DFT results

strontium orthoplumbate (space group I4/mmm) was studied in PBEsol (remark: without LO-TO splitting), where its top optical phonon equals 631 cm⁻¹.